Si2CGe (0 1 0) in No. 8, 3.4 Å thick film by LDA → conduction band minimum below the vacuum level 4.16 eV
Ga3P2As (1 1 0) in No. 36, 7.6 Å thick film by GGA-PBE → conduction band minimum below the vacuum level 3.72 eV
rutile GeO2 in P42/mnm, (110) surface, 12.7 Å film by HSE06@PBE → conduction band minimum below the vacuum level 6.35 eV
Al3Sb2As (11-20) in No. 156, 6.4 Å thick film by GGA-PBE → conduction band minimum below the vacuum level 4.89 eV